When CoCu (C2/m) is calculated with vdW-DF-cx, the net spin moment is 0.8 μB per atom.

When NiPS4 (C2/m) is calculated with rVV10, the net spin moment is 0.1 μB per atom.

We ran r2SCAN+D3(BJ)-ATM on Li2VAlO4 (Pmmn) and found that its net spin moment is 0.2 μB per atom.

When Nb2ZrTiO8 (I4/mmm) is calculated with DFT-PBEsol, the net spin moment is 0.0 μB per atom.